Calculated properties

| formula | symmetry | system | method | remark | result |
|---|---|---|---|---|---|
| β-Si3N4(0001) with 6.0 NH2 and 6.0 NH per nm² | - | reaction N-SiH2(NEt2)* + N → N-SiH(NEt2)* + NH (hydrogen abstraction by a radical; following N-H* + SiH2(NEt2)2 → N-SiH2(NEt2)* + HNEt2; the grafted Si is bonded to one NH of the surface), 1.50 nm² cell | HSE06-D3(BJ)//r²SCAN+rVV10 | not checked against measurements | activation barrier (from the adsorbed state) 0.32 eV; transition-state energy (relative to the separated reactants) 0.25 eV; reverse barrier (from the adsorbed products) 0.33 eV; overall barrier (largest rise from any state to a later one, desorption included) 0.33 eV |
| α-quartz SiO$_{2}$ | P3$_{2}$21, no. 154 | pair made of F at an interstitial site and F at an interstitial site (F$_{i}$–F$_{i}$), charge -1, spin 1/2, about C1 symmetry, nucleus: Si with 4 O at 1.60 to 1.66 Å, 1.66 Å from the atom with the most spin | r²SCAN on HSE06 geometries | this charge is never the stable one; HSE06, which gave the structure, may spread the hole too far; the isotropic part lacks core polarization | isotropic ²⁹Si hyperfine coupling a 20.5 MHz; axial ²⁹Si hyperfine coupling b (A∥ = a + 2b) -1.03 MHz |
| an isolated pair of neutral Sn and Lu atoms | - | lowest electronic state found, spin-unrestricted | scalar-relativistic r²SCAN | - | expectation value of S² (2.6 Å apart) 3.82 |
| substrate-free HfO$_{2}$ film 3 cation layers thick, cut parallel to the (101) plane of the tetragonal P42/nmc crystal | - | reference cell for hkl: 3.6 × 3.6 × 5.2 Å, adsorbate loading per face: 4 H$_{2}$O per 45 Å² | LDA on r²SCAN+rVV10 geometries | not checked against measurements; it may have no barrier to the lower form; only metastable | energy relative to the bulk monoclinic (P21/c) phase and free H2O at 0 K -198.5 meV per cation |
| H2O impurity (one molecule, intact or as two OH) in underdense amorphous InGaZnO$_{4}$ (5.53 g/cm³) | - | at a site beside a void where it rests at charge 0 as two hydroxyls, with O bonded to In at 2.14 Å, In at 2.21 Å, In at 2.26 Å, and O bonded to In at 2.14 Å, In at 2.20 Å | HSE06 | a learned potential made the glass; not checked against measurements, and a related check on crystals missed; one site in one model; includes a lasting rearrangement of the glass | energy as two hydroxyls less that as the whole molecule -0.57 eV |
| AbA AbA-stacked WS$_{2}$ bilayer at 0° twist | - | ε$_{xx}$ = ε$_{yy}$ = +4%, atomic planes listed from the bottom, A/B/C for anions and a/b/c for cations | rev-vdW-DF2 | not checked against measurements; sensitive to the choice of valence shells | energy relative to AbA BcB stacking 78.77 meV per unit cell; interlayer spacing between the facing atomic planes 3.651 Å |
| [Bi(NH$_{3}$)$_{4}$(H$_{2}$O)$_{4}$]³⁺ complex in water | - | distorted dodecahedral, singlet | ωB97M-V/SMD//B3LYP-D4 with no outer waters | - | HOMO energy -10.365 eV; LUMO energy (may be a diffuse state) 0.426 eV; continuum solvation energy -1713.7 kJ/mol; dipole moment (about the center of mass) 6.47 D |
| the reaction SiH2OC(CH3)(CHC(CH3)(O))* → acac* + SiH2* on Si-terminated CoSi2(111) | - | acac: acetylacetonate | harmonic transition-state theory on r²SCAN+rVV10//rev-vdW-DF2 | the same calculation in rev-vdW-DF2 missed its lab check on barriers | log10 of the forward rate constant in s⁻¹ (200 °C) 2.7; log10 of the forward rate constant in s⁻¹ (300 °C) 4.6; log10 of the forward rate constant in s⁻¹ (400 °C) 6.0; log10 of the backward rate constant in s⁻¹ (300 °C, per site at unit coverages) 5.7 |
| HfZrO$_{4}$ | Pc, no. 7 | O interstitial (O$_{i}$), polar orthorhombic phase, Hf and Zr in alternate (001) planes, charge -1, spin 1/2, about C1 symmetry, nucleus: O with 1 O at 2.00 Å, 2 Zr at 2.07 to 2.09 Å and 1 Hf at 2.33 Å, part of the defect, 2.0 Å from the atom with the most spin | HSE06 | this charge is never the stable one | net p spin on the atom (in its PAW sphere) 0.326 electrons |
| gaseous ReO3H | - | name: hydridotrioxorhenium | binary-encounter-Bethe (BEB) theory on Hartree-Fock orbitals with an ωB97M-V threshold | not checked against measurements; Hartree-Fock's electronic state may differ from DFT's | total electron-impact ionization cross section at 15 eV 0.198 Å²; total electron-impact ionization cross section at 20 eV 1.43 Å²; total electron-impact ionization cross section at 30 eV 3.96 Å²; total electron-impact ionization cross section at 50 eV 6.43 Å²; total electron-impact ionization cross section at 70 eV 7.32 Å²; total electron-impact ionization cross section at 100 eV 7.63 Å² |
| clean (100) surface of silicon with p(2×2) ordering of buckled dimers | - | C atom (bonded to 3 H and Al) of intact adsorbed AlMeCl2, adsorbate coverage of 0.85 per nm² | PBEsol ΔSCF on r²SCAN+rVV10 geometries | not checked against measurements; at best metastable, as a reacted form is lower | core-level C 1s binding-energy shift (relative to C bonded to 3 H and Al in gaseous AlMeCl2) -1.35 eV |
| gas-phase dissociation HfCpH3⁻ → HfH3⁻ + Cp | - | - | ωB97M-V//ωB97X-D3(BJ) | not checked against measurements; a ground state's spin is unsure | dissociation energy at 0 K 4.89 eV |
| amorphous MoO3 with 4.1 OH per nm² (a model of molybdenum's native oxide) | - | reaction O-H* + Hf(NMe2)4 → O-Hf(NMe2)3* + HNMe2 (Hf(NMe2)4 = tetrakis(dimethylamido)hafnium) at a full inhibitor layer of ethanol (bound by EtOH + OH* → C2H5O* + H2O; 3.4 per nm²), 1.46 nm² cell | r²SCAN+rVV10 | not checked against measurements; from a constrained structure, not a true saddle; may be too low, as electrons probably enter the slab's coarsely sampled conduction band; one patch of a glass that a learned potential made | transition-state energy (relative to the separated reactants) -0.99 eV; activation barrier (from the adsorbed state) 0.89 eV |
| zinc-blende GaAs | F$\bar{4}$3m, no. 216 | Ir-for-Ga substitution (Ir$_{Ga}$) | r²SCAN with HSE06 band edges | spin-orbit coupling matters here, and is left out; less sure for a partly filled d or f shell; a charge may not be stable | transition level above valence band (+2/+1) 0.09 eV; transition level below conduction band (+2/+1) 1.27 eV |
| an isolated pair of neutral Xe and Ir atoms | - | lowest electronic state found | scalar-relativistic r²SCAN | - | energy of the next electron configuration found above the lowest (2.6 Å apart) 0.04 eV; energy of the next electron configuration found above the lowest (2.8 Å apart) 0.03 eV |
| gas-phase reaction Al(dmap)I2 → Al(CH3NCH2CH(CH3)O)I2 + CH3 | - | dmap: 1-dimethylamino-2-propoxide | a collision-limit estimate on CCSD(T)//PBE0-D3(BJ) with Lindemann falloff | not checked against measurements | log10 of an upper bound on the rate constant in s⁻¹ (300 °C, in 100 Pa of N2) -10.4 |
| gaseous InMe(OH)2 | - | name: dihydroxo(methyl)indium | PBE0-D3(BJ)//ωB97X-D3(BJ) | not checked against measurements | vertical ionization energy 10.29 eV; adiabatic ionization energy 9.31 eV; adiabatic electron affinity 0.78 eV; anion vertical detachment energy 1.69 eV |
| conversion of H$_{2}$O* + O* into 2 OH* on the Ni(111) slab | - | - | harmonic transition-state theory on RPBE//rev-vdW-DF2 | - | log10 of the backward rate constant in s⁻¹ (300 °C, per site at unit coverages) 9.6 |
| AlMe3 adsorbed on fluorinated α-Al2O3(0001), with 5.1 terminal F and 5.1 bridging F per nm² | - | associative (non-dissociative) adsorption at 0.73 nm⁻² | r²SCAN+rVV10 | partly dissociated, with a bond stretched by over 18%; at best metastable, as a reacted form is lower in r2SCAN+rVV10 | shortest bond from adsorbate C to surface Al 2.00 Å; shortest bond from adsorbate Al to surface F 1.79 Å; largest change in Al-C bond length on adsorption 0.509 Å; largest change in C-H bond length on adsorption 0.010 Å |
| Al(CH$_{2}$CHCH$_{2}$)(CH$_{3}$)$_{2}$(ads) → Al(CH$_{3}$)$_{2}$(ads) + CH$_{2}$CHCH$_{2}$(ads) on mixed-terminated (Al/Ir) IrAl(110) | - | - | RPBE//rev-vdW-DF2 | - | activation barrier from the adsorbed reactant 0.51 eV; energy of the transition state relative to the gas-phase reactant -0.80 eV |
| m-ZrO$_{2}$($\bar{1}$11) hydroxylated with 4.5 bridging OH nm⁻² | - | HfCl4 adsorbed on a full inhibitor layer of bis(dimethylamino)dimethylsilane (bound by SiMe2(NMe2)2 + H* → SiC4H12N* + C2H7N; 2.3 per nm²), slab cell with a surface area of 1.33 nm² | transition-state theory on HSE06-D3(BJ)//r²SCAN+rVV10 | not checked against measurements; the reference layer relaxed to a lower form; with estimated vibrations | log10 of the rate constant of molecular desorption in s⁻¹ (150 °C) 12.1; log10 of the rate constant of molecular desorption in s⁻¹ (250 °C) 13.0 |
| In$_{2}$O$_{3}$ (amorphous) | - | In atom (bonded to 6 O; 3.07 Å from the defect) at interstitial H (charge +1; as a hydroxyl; nearest metals In at 2.6 Å, In at 2.7 Å, In at 2.8 Å, In at 2.9 Å and In at 3.1 Å) | LAK on r²SCAN geometries | such values missed their lab check, which had only other elements; a learned potential made the glass | quadrupole coupling C_Q of ¹¹⁵In -235 MHz |
| CH$_{2}$CHCC(ads) → CHCHCC(ads) + H(ads) on the Cu(111) surface | - | - | r²SCAN+rVV10//rev-vdW-DF2 | not checked against measurements | reaction energy (each species adsorbed separately) 0.19 eV |
| Ru(0001), with a quarter layer of O in hcp hollows (2×2) | - | Cl atom (in Cl2Si; bonded to Si, and to Ru of the surface) of reacted SiHCl3 (split into Cl2Si (on O and Ru), H (on Ru) and Cl (on Ru)), coverage 0.99 per nm² | PBEsol ΔSCF on r²SCAN+rVV10 geometries | its lab check passed, but had no case like this; other products may be lower | core-level Cl 2p3/2 binding energy (from the Fermi level, calibrated to one measured line) 198.87 eV |